First-principles data

At the revPBE level, sodium metasilicate in Cmc2₁ (+2.4% biaxial strain in the (010) plane, other dimensions held) (remark: doubtful) shows a directionally averaged hole effective mass (harmonic mean) of 3.424 m0.
At the PW91 level, Li₃CsS₂ in P3̄m1 (-2% biaxial strain in the (0001) plane) shows a directionally averaged hole effective mass (harmonic mean) of 2.490 m0.
At the optB88-vdW level, Mo₄S₅Se₃ in P3m1 (-1.2% biaxial strain in the (0001) plane) shows a directionally averaged hole effective mass (harmonic mean) of 1.081 m0.
At the LDA level, 2H-tin disulfide (-0.8% biaxial strain in the (0001) plane) shows a directionally averaged hole effective mass (harmonic mean) of 0.875 m0, a strain energy per atom of 1.334 meV/atom and an average in-plane normal stress (+ tensile, − compressive) of -1.216 GPa.
At the PBEsol level, NbPb₂ScO₆ in Amm2 (-1% biaxial strain in the (001) plane) shows a directionally averaged hole effective mass (harmonic mean) of 0.556 m0, a strain energy per atom of 2.323 meV/atom and an average in-plane normal stress (+ tensile, − compressive) of -2.606 GPa.
According to PBE, PbRb₆O₅ in I4mm (remark: doubtful) has a directionally averaged hole effective mass (harmonic mean) of 6.277 m0.
According to PBE, LiC in Immm (+2% biaxial strain in the (001) plane, other dimensions held) has a directionally averaged hole effective mass (harmonic mean) of 1.909 m0, a strain energy per atom of 3.589 meV/atom and an average in-plane normal stress (+ tensile, − compressive) of 2.352 GPa.
At the SCAN level, AlInScYO₆ in R3 (remark: doubtful) shows a directionally averaged hole effective mass (harmonic mean) of 1.698 m0.